Calculated properties

At the GGA-PBEsol level, a random distribution of Cu on the Mo sublattice of Mo [#229] (c = 3.0/100 per lattice site) shows a smallest nearest-neighbour separation between copper atoms of 2.59 angstrom, a d_min(Cu–Mo) of 2.67 angstrom and a smallest nearest-neighbour separation between molybdenum atoms of 2.63 angstrom.